First-principles data

Formula & Case & Method & IAO charge on Ti [e] & Average F ligand charge (IAO) [e] & net charge of the coordinated OH group in the intrinsic atomic orbital basis [e] & Average IAO charge per water ligand [e] & Intrinsic atomic orbital (IAO) charge of the most positive hydrogen [e] & Spin population at the Ti center \\
\hline
[TiF$_3$(OH)(H$_2$O)$_2$]⁻(aq) & octahedral, spin multiplicity 2 & ωB97M-V/SMD//B3LYP-D4 with no outer waters & 1.40 & -0.67 & -0.62 & 0.11 & 0.427 & 0.96 \\